[optB86b-vdW+U] GdScO2 in R-3m, at 12 GPa: volume = 16 Å³ per atom
[PBEsol] triclinic RbAsCl3F in P1, No. 1: energy of formation = -1.5 eV per atom
[r2SCAN] tetragonal MgSn2S3 in I4/mmm, No. 139: energy of formation = -0.8 eV per atom
[HSE06] tetragonal Ba2HfSe4 in I4/mmm, No. 139, +1.5% (001) biaxial strain: lattice constant a = 5.244 Å, lattice constant c = 16.23 Å, density = 5.723 g/cm³, mean distance to the nearest neighbour = 2.792 Å, shortest distance from Se to its first shell of neighbours = 2.622 Å, longest distance from Se to its first shell of neighbours = 2.663 Å
[PBEsol] rhombohedral SrCaBiI in R3m, No. 160 (remark: without LO-TO splitting): top optical phonon = 169 cm⁻¹
[HSE06] cubic Mn2CoAl in F-43m, No. 216, -1.5% (110) biaxial strain: calculated band gap = 0.0 eV
[PBEsol] rhombohedral BaCaBiBr in R-3m, No. 166: calculated band gap = 1.8 eV
[HSE06] cubic Ti2GaAl in Fm-3m, No. 225 (remark: without LO-TO splitting): top optical phonon = 302 cm⁻¹
[HSEsol] Ti2V2NiZn in I-4m2 (remark: doubtful: the cell and its end members may not have kept one structure): energy of mixing from Ti4NiZn and V4NiZn in the P4/mmm structure = 113.8 meV/atom
[HSE06+BSE] rhombohedral Sr2SeTe in R3m, No. 160: refractive index at 589 nm with excitons = 2.356
[PBEsol] Ga2TaAsO8 in Cmmm (remark: without LO-TO splitting): top optical phonon = 853 cm⁻¹
[PBEsol] orthorhombic NiSnSb in Pmn21, No. 31: volume = 20 Å³ per atom
[r²SCAN-L] Mg2SnSiN4 in I-42m: mean electron mass = 0.25 electron masses
[r2SCAN] monoclinic Sn2ZnO3 in C2/m, No. 12: mean distance from the Sn site to its 6 nearest neighbours = 2.709 Å
[PET-OMAD-S (machine-learned potential)] SrHg in Pm-3m: shear modulus (Hill average) = 18.40 GPa, Young's modulus (Hill average) = 46.18 GPa, elastic constant C11 = 51.86 GPa, elastic constant C12 = 21.16 GPa, elastic constant C44 = 20.77 GPa, Poisson's ratio (Hill average) = 0.255
[r2SCAN] trigonal B3N2As in P3m1, No. 156: lattice constant a = 2.848 Å, lattice constant c = 7.091 Å, density = 4.512 g/cm³, mean distance to the nearest neighbour = 1.634 Å, shortest distance from As to its first shell of neighbours = 1.891 Å, longest distance from As to its first shell of neighbours = 2.065 Å